Crystal & Case & Theory & Mo–O bond length [Å] & Length of the shortest molybdenum–molybdenum bond [Å] & Longest Mo–Mo bond length [Å] & Substrate–adsorbate bond distance d(Mo–O) [Å] \\
\hline
Mo(110), with half a layer of O in threefold hollows (2×1) & surface Mo atom (bonded to O and 10 Mo, and to O of the adsorbate; 1.1 Å below the adsorbate-free surface's top heavy atom; one of 2 alike) beside intact adsorbed OH, coverage 0.89 per nm² & r2SCAN+rVV10 & 2.07 & 2.60 & 3.24 & 2.23 \\